Calculated properties

amorphous InGaZnO_x (In/Ga/Zn molar ratio 3/1/2), Ga atom (bonded to 4 O at 1.79 to 1.95 Å), melt-quench model no. 4, without defects
functional: HSE06 on r²SCAN geometries
remark: such values missed their lab check; a learned potential made the glass
⁷¹Ga C_Q: 25.2 MHz

bare (110) face of RuAl, Si atom (bonded to 4 C) of intact adsorbed SiMe4, adsorbed at a surface density of 1.00 × 10¹⁴ per cm²
functional: r²SCAN on r²SCAN+rVV10 geometries
remark: the hole is probably overscreened in this small cell
Bader charge of Si with the core hole (hole charge included): 1.85 e
Bader electrons gained by the adsorbate upon core-hole creation (overestimates the charge transfer): 0.33

homogeneous gas reaction in which SiH2I2 and SiH2Cl2 swap ligands to yield SiHClI2 and SiH3Cl
functional: transition-state theory with Eckart tunneling on r²SCAN-D4//ωB97X-D3(BJ)
remark: not checked against measurements
log₁₀ of the second-order rate constant (cm³ molecule⁻¹ s⁻¹) in the infinite-pressure limit at 100 °C: -37.5
log₁₀ of the second-order rate constant (cm³ molecule⁻¹ s⁻¹) in the infinite-pressure limit at 200 °C: -32.7
log₁₀ of the second-order rate constant (cm³ molecule⁻¹ s⁻¹) in the infinite-pressure limit at 300 °C: -29.6
log₁₀ of the second-order rate constant (cm³ molecule⁻¹ s⁻¹) in the infinite-pressure limit at 400 °C: -27.3

Gd-doped tetragonal (P42/nmc) ZrO2 with Gd on 6.25% of cation sites and compensating vacancies on 1.56% of O sites, polar-phase (111) in-plane lattice, ε∥ = +2%, this phase in its lowest-energy epitaxial orientation, single quasirandom Zr30Gd2O63 supercell
functional: r2SCAN
remark: the same calculation in r2SCAN+rVV10 missed its lab check; the tetragonal cell is distorted, and is tetragonal only on average
energy difference from the polar Pca2_1 film, E − E_film(Pca2_1): -4.5 meV per formula unit

amorphous InGaZnO4 (cooled at 3 K/ps), O atom (bonded to 2 Ga and 1 Zn; to 2 Ga and 2 Zn without the defect; 2.79 Å from the defect) at an O vacancy (charge +2; the missing O was bonded to 2 In, 1 Ga and 1 Zn; nearest metals In at 2.4 Å, In at 2.5 Å, Zn at 2.5 Å, Ga at 2.9 Å and Ga at 3.4 Å)
functional: r2SCAN
remark: not checked against measurements; a learned potential made the glass; without the cell's charged background, about 0.2 eV higher per unit of positive charge; with the core hole its sign may differ
initial-state ΔBE(O 1s) vs. the O mean in the defect-free film: 0.27 eV
change in the atom's initial-state O 1s binding energy on introducing the defect: -0.55 eV

a-SiO2 (4.1 OH/nm²), bis(tert-butylimido)bis(dimethylamido)molybdenum adsorbed on a full inhibitor layer of bis(dimethylamino)dimethylsilane (bound by SiMe2(NMe2)2 + H* → SiC4H12N* + C2H7N; 2.1 per nm²), 1.45 nm² slab cell, gas phase at 10 Pa
functional: transition-state theory on optB88-vdW//r²SCAN+rVV10
remark: not checked against measurements; one patch of a glass that a learned potential made; the slab has a lower form; with estimated vibrations
log10 of the equilibrium fractional coverage by the intact molecule at 250 °C, ignoring reactions: -5.7

Cl_O in amorphous In-Ga oxide (In:Ga = 2:1), site-averaged
functional: HSE06 (relaxed in HSE06)
remark: a learned potential made the glass; not checked against measurements; only 4 of 8 sites gave a value; the sites that gave a value needn't be typical
reaction energy Er for occupying the vacant O site from ½Cl2 (charge state going from 0 to +1, electron chemical potential at the CBM, negative if downhill): -1.76 eV

bare Cu(111), reaction EtI → I* + C2H5* (EtI = iodoethane), 0.88 nm² cell
functional: r²SCAN+rVV10
remark: this method missed its lab check on barriers
ΔE‡ (from the adsorbed state): 0.26 eV
transition-state energy referenced to the reactants at infinite separation: -0.61 eV

gaseous ZnMe(dmae), name: (2-dimethylaminoethoxo)(methyl)zinc
functional: ωB97X-D3(BJ)
ZPE correction: 4.928 eV

clean NiSi(010) (Pnma setting, b the shortest axis), surface Ni atom (bonded to 4 Si, and to C and In of the adsorbate; 0.4 Å above the adsorbate-free surface's top heavy atom) beside intact adsorbed InMe3, adsorbed at a surface density of 0.89 × 10¹⁴ per cm²
functional: r²SCAN+rVV10
remark: the thin slab distorts; the surface is metastable, as it has a lower form; partly dissociated, with a bond stretched by over 18%; at best metastable, as a reacted form is lower
smallest bonded Ni–Si distance: 2.24 Å
longest Ni-Si bond distance: 2.40 Å
Ni–C bond length to the adsorbate: 2.04 Å
Ni–In bond length to the adsorbate: 2.72 Å

reaction Rh(EtCp)(cod)* + O* → Rh(cyclo[CCH2CH2CHCHCH2CH2CH])(EtCp)* + OH* on Rh(211), cod: 1,5-cyclooctadiene
functional: RPBE//rev-vdW-DF2
remark: this method puts whole depositions too far uphill
ΔE_rxn (species adsorbed separately): -1.30 eV

monoclinic (P21/c) Hf0.5Zr0.5O2 with Y on 6.25% of the cation sites and compensating vacancies on 1.56% of the O sites, stress-free, one quasi-random Hf15Zr15Y2O63 cell
functional: r2SCAN
remark: not checked against measurements
mean electronic dielectric constant: 4.61

an isolated pair of neutral V and Au atoms, lowest electronic state found, spin-unrestricted
functional: scalar-relativistic r²SCAN
expectation value of S² at a separation of 0.7 Å: 6.02
expectation value of S² at a separation of 0.8 Å: 6.02
expectation value of S² at a separation of 0.9 Å: 6.03
expectation value of S² at a separation of 1 Å: 6.03
expectation value of S² at a separation of 1.1 Å: 6.03
expectation value of S² at a separation of 1.2 Å: 6.03

an O vacancy in amorphous In-Zn oxide (In:Zn = 1:5), Fermi level at the conduction band minimum, against ½O2
functional: r2SCAN
remark: a learned potential made the glass; not checked against measurements
formation energy standard deviation among defect sites, charge +2: 0.61 eV

dimerized Si(100) slab (2×1 reconstruction, one terminal H per dimer atom), band of the Si-H stretch of SiH bonded to three Si (2 modes per cell) at the reacting site before the step Si-H* + SiMe3Cl → Si-SiMe3* + HCl, in-plane cell area of 1.2 nm²
functional: rev-vdW-DF2
remark: not checked against measurements
integrated IR absorption intensity per cell, polarised along the surface normal: 34 km/mol

(223)-oriented CoSi2 surface, fluorite-type, no reconstruction, stepped surface with (111) terraces ending in a full Si-Co-Si layer, edge termination ranked third in stability by PBEsol at the midpoint of the chemical potential range, minimum coordination number 4 (on Co), Si-deficient by 1 atom per period with respect to the crystal and its terraces
functional: RPBE on rescaled PBEsol geometries
remark: not checked against measurements
vacuum work function: 4.59 eV

polar orthorhombic Hf0.5Zr0.5O2 (space group 29) with cation-site Cd at 3.12% and compensating O vacancies on 1.56% of the O sublattice, no applied stress, one SQS realization with cell contents Zr16Hf15CdO63
functional: r2SCAN
average low-frequency dielectric constant at constant strain: 23.6
clamped static relative permittivity along a (long axis): 20.6
κ along b (static, fixed strain): 25.1
polar-axis (c) static dielectric constant, strain-clamped: 25.1

WF6 adsorbed on bare Cu2O(111), coverage 0.81 per nm², intact
functional: rev-vdW-DF2//r²SCAN+rVV10
remark: not checked against measurements
adsorption energy (negative if bound): -0.87 eV

amorphous Si3N4 with 4.3 NH2 and 4.3 NH per nm², inhibitor layer of hexafluoroacetylacetone (enol) (bound by Hhfac + NH2* → C5HO2F6* + NH3), 1.16 nm² cell
functional: rev-vdW-DF2//r²SCAN+rVV10
remark: r2SCAN+rVV10 missed its lab check on layers' densities and losses; one patch of a glass that a learned potential made; the slab has a lower form
saturation uptake per unit area, until sites run out or further molecules gain over 0.5 eV less than the first: 1.7 molecules per nm²

an interstitial O2 molecule in amorphous In2O3, mean over sites beside voids
functional: r2SCAN
remark: a learned potential made the glass; not checked against measurements, and a related check on crystals missed
correlation energy U: 0.17 eV

Mo/N-terminated β-Mo2N(001) with adsorbed MoN(PF3)2
functional: rev-vdW-DF2
nearest-neighbor distance from adsorbate Mo to surface Mo: 2.57 Å
d(F_ads–Mo_surf), shortest: 2.25 Å
d(P_ads–Mo_surf), shortest: 2.84 Å
d(N_ads–Mo_surf), shortest: 1.95 Å
longest intra-adsorbate Mo-P bond length: 2.30 Å
longest intra-adsorbate F-P bond length: 1.78 Å

gaseous FeI2(CO)2, name: dicarbonyldiiodoiron
functional: ωB97M-V without VV10//ωB97X-D3(BJ)
remark: a ground state's spin is unsure
dipole moment: 3.72 D

gas-phase reaction GaEt2 → GaEt + Et
functional: PBE0-D3(BJ)
remark: not checked against measurements
bond dissociation enthalpy at 298 K: 126.8 kJ mol⁻¹
entropy change of the reaction at 298 K and 1 bar: 178 J/(mol K)

Ge-H bond oxidation by H2O2 in water (SiGe cluster model GeH(SiH3)(OH)-H), one-step oxidation pathway at c_etchant = 1 M, model with 3 additional explicit H₂O
functional: ωB97M-V/C-PCM//B3LYP-D4
remark: this method missed its lab check
ΔG of the reactant complex vs. separated reactants (25 °C): 22.1 kJ mol⁻¹
relative free energy of the product complex (PC) at 25 °C, with the sum of the isolated reactants set to zero: -362.3 kJ mol⁻¹

monoclinic HfO2 (P2_1/c), V_O, O site in a shell of 3 Hf, mean radius 2.08 Å, charge states +1 and 0 with net moments of 1 μB and 0 μB respectively, the 0 state being metastable
functional: DD-r²SCAN
remark: such values missed their lab check
vertical emission energy for radiative electron capture at charge state +1: 0.93 eV
vertical photoionization energy for electron emission from charge state 0: 3.05 eV

HF adsorbed on the bare (100) facet of Ni, non-dissociative adsorption, θ = 1.04 nm⁻²
functional: r²SCAN+rVV10
energy cost of deforming the surface to its adsorbed geometry: 0.06 eV
E_def(adsorbate): 0.03 eV
ΔE_int of the deformed adsorbate and slab: -0.42 eV
nonlocal dispersion component of E_ads: -0.10 eV
ΔZPE of adsorption: 0.02 eV
highest harmonic vibrational frequency of the adsorbate: 3373 cm⁻¹

t-phase (P42/nmc) HfO2 with an uncompensated O-vacancy concentration of 3.12% of O sites, σ = 0, Hf32O62 supercell
functional: r2SCAN
remark: the same calculation in r2SCAN+rVV10 missed its lab check; functionals disagree widely
average low-frequency dielectric constant at constant strain: 95.3
smallest principal value of εr^S (static): 18.2
ε2^S (static, ε1^S ≤ ε2^S ≤ ε3^S, principal values): 117.7
largest principal low-frequency dielectric constant, clamped (fixed strain): 149.9

In3AlAs4 (P-43m), S on As's site, an ordered alloy, in the growth that favours it most, with chemical potentials relative to the elements of -1.77 eV for S and -0.72 eV for As
functional: r²SCAN+rVV10 with HSE06 band edges
remark: not checked against measurements
energy of formation for net charge +1 with the electron chemical potential at the VBM: -0.24 eV
midgap formation energy: 0.28 eV

Mo5Si3 (I4/mcm), jump of one host Mo atom into a neighboring Mo vacancy, Mo(16k) → equivalent Mo site, jump distance 2.72 Å, fractional displacement (0.2, -0.2, 0)
functional: PBEsol + a wind-force scattering model
remark: the same calculation in r2SCAN missed its lab check; the calculated sign isn't robust; its sign is often wrong in transition metals
electron-wind coefficient K = Z*_wind ρ for current along the jump (negative for a push along the electron flow): -5 μΩ·cm

B4NiY (I4/mmm), r2SCAN lattice parameters and atomic positions
functional: HSE06
ρ₀λ product along a (constant mean free path approximation): 22.9 ×10⁻¹⁶ Ω m²
resistivity–mean free path product for transport along c, constant-λ approximation: 22.1 ×10⁻¹⁶ Ω m²
ρ·λ (constant-MFP model, with ρ taken as 3/Tr σ): 22.6 ×10⁻¹⁶ Ω m²

gas-phase reaction ZnCl(StBu) → ZnCl + StBu
functional: a collision-limit estimate on ωB97M(2)//PBE0-D3(BJ)
remark: not checked against measurements
log10 of the upper-bound first-order rate constant (s⁻¹) in the high-pressure limit at 200 °C: -18.6
log10 of the upper-bound first-order rate constant (s⁻¹) in the high-pressure limit at 300 °C: -12.2
log10 of the upper-bound first-order rate constant (s⁻¹) in the high-pressure limit at 400 °C: -7.6

oxidation of the Ga–P bond in the GaP cluster model Ga(OH)2(H2O)-PH2 by Br2 in aqueous solution, 1 M etchant, +3 explicit H2O, multi-step oxidation
functional: r²SCAN-D4/SMD//B3LYP-D4
remark: this method missed its lab check; the change with temperature is unreliable; rough, as its top isn't a saddle; the metal has fewer neighbors than in many solids, so may react far more easily than its film; the metal may hold too few waters; ωB97M-V's barriers on metals are below measured ones
log10(k_Eyring/s⁻¹) per bond at 80 °C with 1 mol/L etchant: 11.0